{"formula": "ordered Cd0.5Zn0.5I1.5Br0.5", "sg": "No. 1", "xc": "MACE-MPA-0+D3(BJ) (machine-learned potential)", "frequency of the lowest Γ-point optical mode (negative values denote imaginary frequencies) [1/cm]": 28.29}